First-principles data

Q: What does r2SCAN meta-GGA give for the Alᵢ defect in Mn₄Ni₁₅Ga [P4/mmm]?
A: The insertion voltage for a single Al atom is -0.69 V, the lattice volume expansion due to a single aluminum interstitial is 20.8 Å³ and the total magnetic moment of the cell with one extra Al atom relative to the pristine cell is -0.49 Bohr magnetons.

Task: estimate the r2SCAN meta-GGA result for the Alᵢ defect in Ti₄GeN₂ [Cmcm] (remark: with one N atom pushed out of its site).
Answer: insertion voltage for a single Al atom -1.75 V and lattice volume expansion due to a single aluminum interstitial 23.9 Å³